Computed values

tetragonal Zn4In3N5F2 in I-4m2
functional: r2SCAN+rVV10
formation energy per atom: -0.63 eV/atom